Computed values

Q: What does r2SCAN meta-GGA give for dittmarite-type KMgPO4·H2O?
A: The E_form is -2.23 eV per atom.